Compound  System  Functional  Remark  Vertical emission energy for radiative hole capture at charge state +3 [eV]  E_opt (vertical), hole photoionization to the valence band from charge +4 [eV]
monoclinic hafnium dioxide  selenium dopant on an oxygen site, on the O site with 3 Hf neighbours at a mean 2.08 Å, net spin 0 μB at charge +4 and 1 μB at charge +3, in a metastable form at charge +4  HISS  it has rearranged away from the named sites; one charge is never the lowest (negative U); the host also self-traps holes; such values missed their lab check  0.25  4.43